Calculated properties

amorphous Ga-Zn oxide (Ga:Zn = 5:1), O atom (bonded to 1 Ga and 2 Zn at 1.85 to 1.97 Å), defect-free, quenched sample 6 by HSE06 on r2SCAN geometries (remark: such values missed their lab check; a learned potential made the glass; the sign means little, as η is near 1) -> oxygen-17 quadrupolar coupling C_Q -4.48 MHz